DFT results

We ran PET-OMAD-S+D3(BJ) (machine-learned potential) on MgHgCdS3 (magnesium mercury cadmium sulfide) (P3m1) and found that its volume is 23 Å³/atom. When the Li-Nb-Pt-Zn compound LiNbPtZn (F-43m) is calculated with DFT-PBEsol, the volume is 14 Å³/atom. When MnFe6Ge6 (manganese iron germanide) (Immm) is calculated with DFT-PBEsol, the volume is 13 Å³/atom. When Si2H7NS (Cc) ((001) in-plane biaxial strain of +1.5%) is calculated with rVV10, the volume is 12 Å³/atom. We ran PET-OMAD-S (machine-learned potential) on Al3GaSe6 (aluminum gallium selenide) (Cm) ((001) in-plane biaxial strain of +3%) and found that its volume is 29 Å³/atom. We ran MACE-MPA-0 (machine-learned potential) on the Mg-La-Zn-In compound MgLaZn2In (F222) (atomic ordering with F222 symmetry) and found that its volume is 23 Å³/atom. When Ca3MgGe6 (calcium magnesium germanide) (Pm) is calculated with hybrid DFT (HSE06), the volume is 27 Å³/atom. We ran vdW-DF-cx on TiNbSb (titanium niobium antimonide) (I4mm) and found that its volume is 18 Å³/atom.